First-principles data

crystal  symmetry  method  cell parameter a [Å]  unit-cell parameter b [Å]  lattice constant c [Å]  density ρ [g/cm^3]  mean nearest-neighbour distance [Å]  β (conventional cell) [°]
Mo2Re2SSe7  Cm  r2SCAN+D3(BJ)  26.55  3.218  5.777  7.921  2.479  102.6